| Compound | Space group | Method | Calculated band gap [eV] |
|---|---|---|---|
| monoclinic SnGeCSi5 | Cm, #8 | GFN1-xTB (tight binding) | 0.00 |